Simulation summary

DFT-r2SCAN gives Ti_Hf in HfZr3CN3 (space group Pmmm, #47) (1 of 4 replaced) a DOS near E_F (about ±0.4 eV) of 0.306 states/eV per atom.